V_O–H complex near the a-Hf₀.₅Zr₀.₅O₂/a-SiO₂ interface, 1.2 Å into the amorphous Hf0.5Zr0.5O2 from interface 1 / HISS (remark: one site in one model; a metastable level in HSE06; the passivant doesn't stay bonded at the defect; the same calculation in HSE06 missed its lab check) / (+2/+1) charge transition level above the VBM of amorphous Hf₀.₅Zr₀.₅O₂ 2.14 eV